Calculated properties

amorphous SiO2 surface with 4.1 OH groups per nm², band of the C-C stretch of CH3 bonded to C (mixed with the wag of CH2 bonded to C and Si; one mode per cell) at the reacting site after the step O-H* + Si(nPr)Cl3 → O-Si(nPr)Cl2* + HCl, A_cell = 1.5 nm²
functional: PBEsol
remark: such values missed their lab check in r2SCAN+rVV10; one small patch, and a learned potential made the glass; the product may have lower forms
harmonic frequency ω: 1033 cm⁻¹

H-covered Si(001)-2×1, band of the Ge-H stretch of GeH2 bonded to two Si (the lower in wavenumber of 2 such; one mode per cell) at the reacting site before the step H* + H* → H2(g) (with one atom from each of two neighbouring top atoms that aren't dimerised (SiH-H and GeH-H); each site atom also has an outer H), 2.4 nm² cell
functional: rev-vdW-DF2
harmonic frequency ω: 1999 cm⁻¹

β-Ga2O3, C–N defect pair (CO–NO), charge +3, at a 3-fold site of O, C1 symmetry, local vibrational mode: the highest of 2, shared by the defect's C and N
functional: PBEsol at r2SCAN's lattice
remark: its lab check passed, but had no case like this; the structure may be metastable in r2SCAN
harmonic frequency ω: 1472 cm⁻¹

hydroxyl-terminated α-Al2O3(0001) (15.3 μ-OH/nm²), band of the O-H stretch of hydrogen-bonded OH bonded to two Al (mixed with the O-H stretch of weakly hydrogen-bonded OH bonded to two Al; the highest in wavenumber of 3 such; one mode per cell) at the reacting site after the step O-H* + SiMe3Cl → O-SiMe3* + HCl, A_cell = 1.4 nm²
functional: PBEsol
remark: such values missed their lab check in r2SCAN+rVV10; the product may have lower forms
harmonic frequency ω: 3651 cm⁻¹